Within r2SCAN with half a core hole, an O atom (of a hydroxyl; neighbours In at 2.12 Å (which has 6 O), In at 2.14 Å (6 O); H at 0.980 Å; 0.98 Å from the defect) at interstitial H (charge +1; as a hydroxyl; nearest metals Ga at 2.5 Å, Ga at 2.5 Å, In at 2.7 Å, In at 2.7 Å and In at 3.0 Å) in amorphous InGaZnO4 (cooled at 3 K/ps) (1 eV broadening, energy scale calibrated to ZnO's measured peak) (remark: not checked against measurements; a learned potential made the glass) is found to have a peak cross-section of the O K-edge absorption (1st of 2 peaks) of 0.81 Mb and a peak cross-section of the O K-edge absorption (2nd of 2 peaks) of 1.26 Mb.
Within LAK with a full core hole on r2SCAN geometries, an O atom (neighbours Zn at 1.93 Å (which has 4 O), Zn at 1.95 Å (4 O), In at 2.14 Å (6 O), Ga at 2.16 Å (5 O); 3.12 Å from the defect) at an O vacancy (charge 0; the missing O was bonded to 1 Ga and 2 Zn; nearest metals Ga at 1.6 Å, Zn at 1.6 Å, Zn at 2.8 Å, Zn at 3.0 Å and Zn at 3.3 Å) in amorphous In-Ga-Zn oxide (In:Ga:Zn = 2:1:1) (1 eV broadening, energy scale calibrated to ZnO's measured peak) (remark: not checked against measurements; a learned potential made the glass) is found to have a peak cross-section of the O K-edge absorption (1st of 5 peaks) of 0.77 Mb, a peak cross-section of the O K-edge absorption (2nd of 5 peaks) of 0.91 Mb, a peak cross-section of the O K-edge absorption (3rd of 5 peaks) of 0.78 Mb, a peak cross-section of the O K-edge absorption (4th of 5 peaks) of 0.75 Mb and a peak cross-section of the O K-edge absorption (5th of 5 peaks) of 0.30 Mb.